formula & symmetry & system & theory & remark & result & observed \\
\hline
ordered Cd₀.₅Mg₀.₅Te & P3m1 & (112̄0) surface plane, d_slab = 4.6 Å & HSE06@PBE & - & calculated band gap 3.3 eV & - \\
ordered Cd₀.₅Hg₀.₅S₀.₅Se₀.₅ & P3m1 & - & PET-OMAD-S (machine-learned potential) & - & lowest optical-branch frequency at the BZ center (negative for an imaginary mode) 26.34 cm-1 & - \\
SnSiGe2 & R3m & neutral Ge interstitial, 28-atom cell & rSCAN & - & density of electronic states g(E) within roughly 0.4 eV on either side of the Fermi level 0.126 states/eV per atom & - \\
Hf₅TaCN₅ & P3m1 & - & AM05 & - & density of electronic states g(E) within roughly 0.4 eV on either side of the Fermi level 0.283 states/eV per atom & - \\
SnIn₇Sb₆As₂ & Cm & far configuration & r²SCAN & doubtful: it includes the strain energy of another functional's geometry & E(pair) − E(isolated defects) 0.460 eV & - \\
ε-FeSi-type NiSi & - & Pt substituting for Ni, on 1 of 16 sublattice sites & PBEsol & - & density of electronic states g(E) within roughly 0.4 eV on either side of the Fermi level 0.372 states/eV per atom & - \\
ordered Cs₀.₂₅Rb₀.₂₅K₀.₅NbO₃ & I4/mmm & - & PBEsol & - & V/N 13 Å3/atom & - \\
TiSrO₃ & R3m & - & HSE06 & - & calculated band gap 3.4 eV & TiSrO3 (perovskite): band gap = 3.2 eV (indirect, approximate) \\
galena (PbS) & - & (0 0 1) surface plane, d_slab = 9.0 Å & CHGNet 0.3.0 (machine-learned potential) & - & surface energy γ 0.1 J m-2 & - \\
SnTiSSe₃ & Cm & isolated sheet, N = 2 layers & PBE+D3(BJ) & - & density of electronic states g(E) within roughly 0.2 eV on either side of the Fermi level 0.217 states/eV per atom & - \\
ordered Ga₀.₆Al₀.₄P₀.₄As₀.₆ & R3m & (112̄0) surface plane, d_slab = 6.0 Å & PBE+D3 & - & ionization energy 5.4 eV & - \\
La₃Si₂ & P4/mbm & Sr substituting for La (4-fold site), on 1 of 18 sublattice sites & PBE & - & density of electronic states g(E) within roughly 0.4 eV on either side of the Fermi level 0.979 states/eV per atom & - \\
InAlP2 & P-4m2 & neutral P vacancy, 32-atom cell, from the pure elements & PBE & doubtful: it includes the strain energy of another functional's geometry & defect formation energy 3.1 eV & - \\
ordered ZnSe₀.₂Te₀.₈ & R3m & (112̄0) surface plane, d_slab = 4.2 Å & r²SCAN & - & surface energy γ 0.3 J m-2 & - \\
ordered GaP₀.₅Sb₀.₅ & R3m & Hg substituting for Ga (next to 1 P and 3 Sb), on 1 of 16 sublattice sites & PBEsol & doubtful & total spin magnetic moment of the cell 0.471 μ_B; max. atomic spin moment ms 0.050 μ_B & - \\
Sb₂STe₂ & - & Zn substituting for Sb (5-fold site) in a sheet, on 1 of 12 sublattice sites & r²SCAN & - & calculated width of the largest electronic gap close to EF 1.201 eV; calculated occupied-unoccupied gap 0.000 eV & - \\
In₂GaP₂As & Cm & - & PBE+D3(BJ) & - & me* 0.04 m_0 & - \\
TiWC₂ & P6̄m2 & (112̄0) surface plane, d_slab = 3.6 Å & r²SCAN & - & work function 4.2 eV & - \\
Ge & P4₃2₁2 & - & PBE & - & calculated band gap 0.3 eV & - \\
ordered ZnTe₀.₅S₀.₂₅Se₀.₂₅ & Amm2 & - & PBE+D3 & doubtful: it includes the strain energy of another functional's geometry & E_f -0.6 eV atom⁻¹ & - \\
ordered InP₀.₆As₀.₄ & Cm & Sn substituting for P (site 1 of 3), with 16.7% tin & PBEsol & - & calculated occupied-unoccupied gap 0.000 eV & - \\
ordered W₀.₅Mo₀.₅N & P3m1 & (112̄0) surface plane, d_slab = 5.9 Å & r²SCAN & - & surface energy γ 1.3 J m-2 & - \\
Li₂SbNbO₆ & Amm2 & (0 1 0) surface plane, d_slab = 10.0 Å & PW91 & doubtful: it includes the strain energy of another functional's geometry & surface energy γ 0.1 J m-2 & - \\
B2 MnNi & - & (1 1 0) surface plane, d_slab = 10.1 Å & PBEsol & - & density of electronic states g(E) within roughly 0.2 eV on either side of the Fermi level 0.674 states/eV per atom; spin polarisation in the vicinity of the Fermi level -20.62 %; max. atomic spin moment ms 3.578 μ_B & - \\
W3Mo2 & Fmmm & (010) surface, 4.5 Å film & PBEsol & - & work function 4.4 eV & - \\
NiPtCoRu & P4mm & - & LDA & - & density of electronic states g(E) within roughly 0.4 eV on either side of the Fermi level 1.352 states/eV per atom; spin polarisation in the vicinity of the Fermi level -9.82 %; max. atomic spin moment ms 0.804 μ_B & - \\
CuGaS2 & P4/mmm & neutral S-on-Cu antisite, 32-atom cell, from the pure elements & PET-OMat-S (machine-learned potential) & - & defect formation energy 1.4 eV & - \\
ordered Mg₂Sn₀.₅Si₀.₅O₄ & F4̄3m & - & MACE-MPA-0 (machine-learned potential) & - & bulk modulus 158 GPa & - \\
Hf2SnPbSi4O16 & Imm2 & - & PBE & - & directional harmonic mean hole mass ⟨1/mh*⟩⁻¹ 1.903 m_0; HfSnSi₂O₈–HfPbSi₂O₈ mixing energy (Cmm2 endmembers as reference) 1.938 meV atom⁻¹ & - \\
Co₃CrO₈ & R3̄m & isolated sheet, N = 2 layers & PBE+D3(BJ) & - & cleavage energy 0.3 J m-2 & - \\
ordered Hf₀.₅Zr₀.₅Se₁.₅Te₀.₅ & Pm & isolated sheet, 1L & PBE+D3(BJ) & - & work function 4.9 eV & - \\
MoNbS₄ & P6̄m2 & - & LDA & - & density of electronic states g(E) within roughly 0.4 eV on either side of the Fermi level 0.365 states/eV per atom & - \\